Task: estimate the LAK result for ZrAgAl [No. 187].
Answer: mean density of states in a window of roughly ±0.2 eV centred on E<sub>F</sub> 0.554 states/eV per atom and average Fermi velocity 4.100 10⁵ m/s